At the r2SCAN level, V$_{\mathrm{Te}}$[0] (next to 3 Mg and 1 Zn) in trigonal MgBeZn$_2$Te$_4$ (P3m1) (32-atom cell) shows a mean radial displacement of the defect's first coordination shell (positive outward) of -0.231 Å and a displacement d$_{max}$ of the most displaced host atom of 0.514 Å. At the BLYP level, rock-salt InP (Fm-3m) (remark: doubtful) shows a DOS near E$_F$ (about ±0.4 eV) of 0.438 states/eV per atom. At the DD-RSH-CAM level, Ag substituting for Al (6-fold site) in theta-Al2O3 (C2/m) (1 in 12) shows a calculated gap between the highest occupied and lowest unoccupied levels of 4.586 eV, a total magnetization of the cell of 2 Bohr magnetons and a maximum site-projected spin moment of 0.814 Bohr magnetons. At the r2SCAN level, a 2D form of In$_2$Ga$_2$S$_3$Se (remark: doubtful) shows a VBM depth below vacuum of 6.46 eV. According to SevenNet-l3i5 (machine-learned potential), tetragonal FePt$_5$Zn$_4$ (P4/mmm) has an average volume per atom of 14.2 Å³ per atom. According to r2SCAN, Cu2InGaSe4 (I-4) has a formation energy from the elements of -0.47 eV per atom. According to PBEsol, the (010) face of monoclinic CaYO$_2$Cl (C2/m) (7.9 Å film) has a calculated minimum vertical band gap of 3.610 eV. At the SOGGA level, V$_{\mathrm{Y}}$[0] in tetragonal YAu$_2$Si$_2$ (I4/mmm) (25-atom cell, from the pure elements) (remark: doubtful: it includes the strain energy of another functional's geometry) shows an E$_f$ of 4.06 eV.